Formula, Space group, Case, Functional, Remark, Surface energy [J m-2], experimental value
KZrSe2F, P21/m, "(010) surface, 5.7 Å film", hybrid DFT (HSE06), -, 0.5, -
CaF2, Fm-3m, "(311) surface, 11.5 Å film", DFT (r2SCAN), -, 1.1, CaF2 (Fm-3m): surface energy = 0.45 J/m² (experimental)
Ta2Ni3Al, P63/mmc, "(10-10) surface, 12.6 Å film", DFT-PBEsol, -, 2.9, -
tetragonal UMn4P2, "P42/mnm, no. 136", "(001)-oriented surface, 3.6 Å film", DFT (LDA), doubtful, 2.8, -
trigonal Pt8Ag, "P-31m, no. 162", "(0001)-oriented surface, 13.6 Å film", hybrid DFT (HSE06), doubtful: it includes the strain energy of another functional's geometry, 1.5, -
orthorhombic SrCuZn3, "Cmcm, no. 63", "(100)-oriented surface, 9.0 Å film", DFT-PBEsol, -, 0.9, -
cubic BaSrSi, "F-43m, no. 216", "(110)-oriented surface, 13.6 Å film", MACE-MPA-0+D3(BJ) (machine-learned potential), -, 0.6, -
monoclinic InAl2As3, "Cc, no. 9", "(010)-oriented surface, 12.3 Å film", hybrid DFT (HSE06), -, 0.7, -
tetragonal Mo4BSi, "P4/mcc, no. 124", "(110)-oriented surface, 8.1 Å film", hybrid DFT (HSE06), doubtful: it includes the strain energy of another functional's geometry, 3.0, -
orthorhombic MgHf2O5, "Cmcm, no. 63", "(010)-oriented surface, 10.3 Å film", LAK, doubtful: it includes the strain energy of another functional's geometry, 2.0, -
CuGe2As3, Imm2, "(100) surface, 4.0 Å film", hybrid DFT (HSE06), doubtful: it includes the strain energy of another functional's geometry, 0.5, -
monoclinic Pb3SeTe2, "C2/c, no. 15", "(010)-oriented surface, 6.7 Å film", HISS, doubtful: it includes the strain energy of another functional's geometry, 0.5, -
tetragonal TaNb9, "P4/mmm, no. 123", "(101)-oriented surface, 12.8 Å film", rMS-RPBEl, doubtful: it includes the strain energy of another functional's geometry, 2.5, -
orthorhombic Ta3WMo2, "Cmmm, no. 65", "(100)-oriented surface, 11.5 Å film", hybrid DFT (HSE06), doubtful: it includes the strain energy of another functional's geometry, 2.9, -
tetragonal CdS, "P42/mnm, no. 136", "(101)-oriented surface, 10.7 Å film", hybrid DFT (HSE06), -, 0.4, -
orthorhombic CoGa2Al6, "Immm, no. 71", "(100)-oriented surface, 8.2 Å film", DFT (LDA), doubtful: it includes the strain energy of another functional's geometry, 1.3, -
hexagonal MgHf4InN2, "P-6m2, no. 187", "(11-20)-oriented surface, 8.0 Å film", PET-OMat-S (machine-learned potential), -, 1.7, -
orthorhombic V5Cr, "Cmmm, no. 65", "(100)-oriented surface, 4.1 Å film", hybrid DFT (HSE06), doubtful: it includes the strain energy of another functional's geometry, 2.8, -
orthorhombic Cd3Zn2SeTe4, "Imm2, no. 44", "(100)-oriented surface, 8.8 Å film", DFT-PBEsol, -, 0.3, -
SrLaSi4, I-4m2, "(100) surface, 8.7 Å film", MACE-MPA-0 (machine-learned potential), -, 0.9, -
monoclinic Ni3AgSn2Sb, "Cm, no. 8", "(010)-oriented surface, 4.1 Å film", DFT (LDA), doubtful: it includes the strain energy of another functional's geometry, 1.2, -
orthorhombic Zr2Ti3C5, "Immm, no. 71", "(010)-oriented surface, 8.9 Å film", PET-OMAD-S (machine-learned potential), -, 1.8, -
HfNH, F-43m, "(110) surface, 10.4 Å film", PET-OMAD-S+D3(BJ) (machine-learned potential), -, 2.3, -
hexagonal Ir, "P63/mmc, no. 194", "(0001)-oriented surface, 11.1 Å film", DFT-PBEsol, -, 2.7, -